{"compound": "SrAgNiF₆", "space_group": "No. 14", "method": "r2SCAN+U", "second-order elastic constant C11 [GPa]": 110, "second-order elastic constant C12 [GPa]": 57.4, "second-order elastic constant C13 [GPa]": 58.4, "second-order elastic constant C22 [GPa]": 94.1, "second-order elastic constant C23 [GPa]": 59.2, "second-order elastic constant C33 [GPa]": 80.7}
{"compound": "La2Pd2Al", "space_group": "Immm", "method": "r²SCAN", "second-order elastic constant C11 [GPa]": 125, "second-order elastic constant C12 [GPa]": 60.6, "second-order elastic constant C13 [GPa]": 72.6, "second-order elastic constant C22 [GPa]": 118, "second-order elastic constant C23 [GPa]": 56.2, "second-order elastic constant C33 [GPa]": 116}
{"compound": "scheelite erbium orthovanadate", "method": "r²SCAN", "second-order elastic constant C16 [GPa]": 30.0}
{"compound": "Ca₂AgSi₂", "space_group": "No. 12", "method": "r²SCAN", "second-order elastic constant C44 [GPa]": 44.5, "second-order elastic constant C55 [GPa]": 42.1, "second-order elastic constant C66 [GPa]": 46.1, "second-order elastic constant C15 [GPa]": 3.0, "second-order elastic constant C25 [GPa]": 8.0, "second-order elastic constant C35 [GPa]": 10.9}
{"compound": "Mg₃Rh₃Ga", "space_group": "No. 65", "method": "r²SCAN", "second-order elastic constant C44 [GPa]": 53.6, "second-order elastic constant C55 [GPa]": 62.3, "second-order elastic constant C66 [GPa]": 53.9}
{"compound": "Pd₂PtCu₂Au₂", "space_group": "No. 12", "method": "r²SCAN", "second-order elastic constant C46 [GPa]": 3.3}
{"compound": "RbTiI₃", "space_group": "No. 1", "method": "r2SCAN+U+rVV10", "second-order elastic constant C44 [GPa]": 6.3, "second-order elastic constant C55 [GPa]": 3.3, "second-order elastic constant C66 [GPa]": 3.3, "second-order elastic constant C14 [GPa]": 0.0, "second-order elastic constant C15 [GPa]": -0.2, "second-order elastic constant C16 [GPa]": 0.2}
{"compound": "Sc₂MgO", "space_group": "No. 166", "method": "r²SCAN", "second-order elastic constant C11 [GPa]": 180, "second-order elastic constant C12 [GPa]": 34.8, "second-order elastic constant C13 [GPa]": 36.2, "second-order elastic constant C33 [GPa]": 157, "second-order elastic constant C44 [GPa]": 31.9, "second-order elastic constant C14 [GPa]": 30.5}